Simulation summary

Al2CuRu (P4mm) by PBE -> DOS within ~0.4 eV of E_F 0.334 states/eV per atom
Ru2Ba3LiO9 (P6_3/mmc) by PBE (remark: not the ground state; doubtful) -> DOS within ~0.4 eV of E_F 0.374 states/eV per atom, highest spin magnetic moment among all atomic sites 1.127 μ_B
Ba2SbVO6 (P4/mmm), spins ferromagnetic by PBE (remark: doubtful: the average over energy may be far from the value at the Fermi level itself, and can even change the other way) -> DOS within ~0.4 eV of E_F 0.293 states/eV per atom
ordered W0.5Mo0.5SiC2 (P3m1), P3m1 order with 20% unlike pairs by AM05 -> DOS within ~0.4 eV of E_F 0.378 states/eV per atom